LAK on r2SCAN geometries run on InGaZnO₄ in the amorphous phase, O atom (bonded to 1 In and 2 Ga; 3.21 Å from the defect) at interstitial H (charge -1; as H on metal; nearest metals Zn at 1.8 Å, In at 2.0 Å, Ga at 2.8 Å, Ga at 3.1 Å and In at 3.2 Å) (remark: such values missed their lab check; a learned potential made the glass; usually not the lowest form at this charge) finished: ¹⁷O C_Q = 5.07 MHz